monoclinic Al<sub>2</sub>GaInSb<sub>4</sub> (Cm, monoclinic) | DFT (LDA) (remark: doubtful: it includes the strain energy of another functional's geometry) | E<sub>form</sub>: -0.11 eV/atom
trigonal Bi<sub>2</sub>LaLi<sub>3</sub> (P-3m1, trigonal) | PET-OMat-S (machine-learned potential) | E<sub>form</sub>: -0.72 eV/atom
monoclinic InAl<sub>2</sub>As<sub>2</sub>Bi (Pm, monoclinic) | SOGGA11 | E<sub>form</sub>: -0.25 eV/atom
trigonal Al<sub>3</sub>Ga<sub>3</sub>P<sub>2</sub>As<sub>4</sub> (P3m1, trigonal) | DFT (PBEsol) | E<sub>form</sub>: -0.40 eV/atom
HfZrAu4Cu2Zn4 (C2/m) | SevenNet-l3i5 (machine-learned potential) (remark: doubtful: it relaxed to a cell whose proportions differ from the given one's by over 8%) | E<sub>form</sub>: -0.30 eV/atom
orthorhombic SnAg<sub>2</sub>Se<sub>2</sub>Te (Cmc2<sub>1</sub>, orthorhombic) | hybrid DFT (HSE06) | E<sub>form</sub>: -0.29 eV/atom
orthorhombic Al<sub>4</sub>GaPAs<sub>4</sub> (Imm2, orthorhombic) | DFT (LDA) | E<sub>form</sub>: -0.48 eV/atom
tetragonal Ti<sub>3</sub>GeO<sub>8</sub> (P-4m2, tetragonal) | DFT (PBEsol) | E<sub>form</sub>: -2.76 eV/atom
cubic CoFeNbSi (F-43m, cubic) | hybrid DFT (HSE06) | E<sub>form</sub>: -0.29 eV/atom
ZrTaTi2Ge2 (P4mm) | WC (remark: doubtful: it includes the strain energy of another functional's geometry) | E<sub>form</sub>: -0.63 eV/atom
orthorhombic Cu<sub>4</sub>CaBaSi<sub>4</sub> (Cmmm, orthorhombic) | SCAN (remark: doubtful: it includes the strain energy of another functional's geometry) | E<sub>form</sub>: -0.31 eV/atom
LaWF6 (Fm-3m) | DFT (r2SCAN) | E<sub>form</sub>: -3.01 eV/atom
hexagonal ZnIrNb (P-6m2, hexagonal) | vdW-DF3-opt1 | E<sub>form</sub>: -0.37 eV/atom
AgIn3Sb2Te2 (P-4m2) | optB88-vdW | E<sub>form</sub>: -0.16 eV/atom
cubic AuTa (Pm-3m, cubic), 1 + 1 superlattice | MACE-MPA-0 (machine-learned potential) | E<sub>form</sub>: 0.21 eV/atom
Zr3Ga (Pm-3n) | MS-B86bl | E<sub>form</sub>: -0.34 eV/atom
cubic Ag<sub>2</sub>HfMg (Fm-3m, cubic) | DFT (r2SCAN) | E<sub>form</sub>: -0.07 eV/atom
orthorhombic CdAu<sub>2</sub>GeSe<sub>2</sub>Te<sub>2</sub> (Fmm2, orthorhombic) | DFT (PBEsol) | E<sub>form</sub>: -0.10 eV/atom
rhombohedral Zr<sub>5</sub>TiC<sub>3</sub> (R3, rhombohedral) | SG4 | E<sub>form</sub>: -0.63 eV/atom
rhombohedral Li<sub>2</sub>RbPBr<sub>6</sub> (R-3, rhombohedral) | DFT (PBEsol) | E<sub>form</sub>: -1.22 eV/atom
tetragonal Ir<sub>4</sub>TiMg<sub>3</sub> (P4/mmm, tetragonal) | LAK | E<sub>form</sub>: -0.70 eV/atom
rhombohedral Mg<sub>2</sub>NH (R-3m, rhombohedral) | DFT (PBEsol) | E<sub>form</sub>: -0.56 eV/atom
monoclinic AlRhRu<sub>2</sub> (P2/m, monoclinic) | DFT (LDA) | E<sub>form</sub>: -0.22 eV/atom
triclinic AuZrCl<sub>6</sub> (P-1, triclinic) | rVV10 | E<sub>form</sub>: -1.35 eV/atom